Simulation summary

PET-MAD-S 1.6 (machine-learned potential) run on Cd2Sn2Sb3P (C2) finished: mean atomic volume = 32.3 Å³ per atom